Calculated properties

With r2SCAN, we obtain for the (100) Fe5CoGe6 surface (space group P2/m, #10) (terminated by 0.5 Ge (out of FeGe3) over a half-occupied layer of FeCo, FeGe2.5 (out of FeGe3) and 2 Fe) a half the trace of the surface stress tensor (tensile positive) of 0.3 N/m.